DFT results

At the transition-state theory on optB88-vdW//r²SCAN+rVV10 level, the reaction O-H* + Ru(tmm)(CO)3 → O-Ru(CO)3(tmm·H)* (Ru(tmm)(CO)3 = tricarbonyl(trimethylenemethane)ruthenium) at a full inhibitor layer of butylphosphonic acid (bound by BuPO3H2 + OH* → PC4H10O3* + H2O; 3.4 per nm²), less one molecule per cell, on a-SiO2 slab with 4.1 surface OH per nm² (in-plane cell area 1.45 nm², pressure of the gas 10 Pa) (remark: not checked against measurements; one patch of a glass that a learned potential made; the product can fall back, so it assumes a further step that takes 1 s; the slab has a lower form; with estimated vibrations) shows a log10(net TOF / s⁻¹) at 150 °C, without competing reactions of -13.2, a log10(net TOF / s⁻¹) at 250 °C, without competing reactions of -13.4 and a log10(net TOF / s⁻¹) at 350 °C, without competing reactions of -13.6.